Computed values

Compound, Symmetry, Case, Theory, Remark, Result
InGaZnO4, P2/m, "Rh on Ga's site, with its cations ordered, net spin 2 μB at charge 0 and 1 μB at charge -1", DD-r2SCAN, such values missed their lab check, "reorganisation energy λ for q = 0, starting at the q = -1 equilibrium geometry 1.05 eV; S_HR in charge state 0, from the geometry of charge state -1 37; energy of the effective phonon mode at charge 0, 1D configuration coordinate for the 0/-1 transition 24 meV; reorganisation energy λ for q = -1, starting at the q = 0 equilibrium geometry 1.05 eV; S_HR in charge state -1, from the geometry of charge state 0 37; energy of the effective phonon mode at charge -1, 1D configuration coordinate for the 0/-1 transition 24 meV"
beta-Si3N4, P63/m, "interstitial H next to interstitial O, net spin 1 μB at charge 0 and 0 μB at charge -1, in a metastable form at charge -1", HISS, one charge is never the lowest (negative U); such values missed their lab check, "reorganisation energy λ for q = 0, starting at the q = -1 equilibrium geometry 1.41 eV; S_HR in charge state 0, from the geometry of charge state -1 27; energy of the effective phonon mode at charge 0, 1D configuration coordinate for the 0/-1 transition 47 meV; reorganisation energy λ for q = -1, starting at the q = 0 equilibrium geometry 1.65 eV; S_HR in charge state -1, from the geometry of charge state 0 25; energy of the effective phonon mode at charge -1, 1D configuration coordinate for the 0/-1 transition 62 meV"
silicon (Si), -, "platinum–gallium defect pair (Pt_Si–Ga_Si), total magnetization (μB): 0 for q = +1, 1 for q = 0", r2SCAN, such values missed their lab check, "reorganisation energy λ for q = +1, starting at the q = 0 equilibrium geometry 0.11 eV; S_HR in charge state +1, from the geometry of charge state 0 7.8; energy of the effective phonon mode at charge +1, 1D configuration coordinate for the +1/0 transition 14 meV; reorganisation energy λ for q = 0, starting at the q = +1 equilibrium geometry 0.08 eV; S_HR in charge state 0, from the geometry of charge state +1 6.1; energy of the effective phonon mode at charge 0, 1D configuration coordinate for the +1/0 transition 14 meV"
quartz (silica), #154, "iridium substituting for silicon, overall spin moment 0 μB when the defect charge is +1, 1 μB when it is 0, metastable arrangement when it is 0", r2SCAN, such values missed their lab check, "reorganisation energy λ for q = +1, starting at the q = 0 equilibrium geometry 1.12 eV; S_HR in charge state +1, from the geometry of charge state 0 40; energy of the effective phonon mode at charge +1, 1D configuration coordinate for the +1/0 transition 21 meV; reorganisation energy λ for q = 0, starting at the q = +1 equilibrium geometry 1.37 eV; S_HR in charge state 0, from the geometry of charge state +1 42; energy of the effective phonon mode at charge 0, 1D configuration coordinate for the +1/0 transition 27 meV"
m-hafnium oxide, -, "titanium in an interstitial position, total magnetization (μB): 0 for q = +4, 1 for q = +3", HISS, such values missed their lab check, "reorganisation energy λ for q = +4, starting at the q = +3 equilibrium geometry 1.54 eV; S_HR in charge state +4, from the geometry of charge state +3 42; energy of the effective phonon mode at charge +4, 1D configuration coordinate for the +4/+3 transition 32 meV; reorganisation energy λ for q = +3, starting at the q = +4 equilibrium geometry 1.45 eV; S_HR in charge state +3, from the geometry of charge state +4 54; energy of the effective phonon mode at charge +3, 1D configuration coordinate for the +4/+3 transition 23 meV"
3C-SiC, F-43m, "vacancy of Si, net spin 0 μB at charge 0 and 1 μB at charge -1, in a metastable form at charge -1", HSE06, the spin is unsure; may be a broken-symmetry spin state; such values missed their lab check, "reorganisation energy λ for q = 0, starting at the q = -1 equilibrium geometry 0.25 eV; S_HR in charge state 0, from the geometry of charge state -1 3.9; energy of the effective phonon mode at charge 0, 1D configuration coordinate for the 0/-1 transition 53 meV; reorganisation energy λ for q = -1, starting at the q = 0 equilibrium geometry 0.26 eV; S_HR in charge state -1, from the geometry of charge state 0 4.0; energy of the effective phonon mode at charge -1, 1D configuration coordinate for the 0/-1 transition 53 meV"
monoclinic zirconia, #14, "vacant oxygen site, on O bonded to 4 Zr at 2.21 Å on average, magnetization 1 μB per cell at charge +1 and 0 μB per cell at charge 0, not the lowest-energy form at charge +1", HSE06, such values missed their lab check, "reorganisation energy λ for q = +1, starting at the q = 0 equilibrium geometry 0.90 eV; S_HR in charge state +1, from the geometry of charge state 0 21; energy of the effective phonon mode at charge +1, 1D configuration coordinate for the +1/0 transition 35 meV; reorganisation energy λ for q = 0, starting at the q = +1 equilibrium geometry 0.89 eV; S_HR in charge state 0, from the geometry of charge state +1 20; energy of the effective phonon mode at charge 0, 1D configuration coordinate for the +1/0 transition 36 meV"
wurtzite GaN, P63mc, "vacancy of N next to interstitial H, net spin 0 μB at charge +2 and 1 μB at charge +1", DD-r2SCAN, one charge is never the lowest (negative U); from an extrapolated curve; such values missed their lab check, "reorganisation energy λ for q = +1, starting at the q = +2 equilibrium geometry 1.11 eV"
HfZrO4, Pc, "vacancy of Zr, net spin 0 μB at charge 0 and 1 μB at charge -1", HISS, the same atoms are lower as another defect; a lower electronic state was found; from an extrapolated curve; such values missed their lab check, "reorganisation energy λ for q = -1, starting at the q = 0 equilibrium geometry 5.13 eV"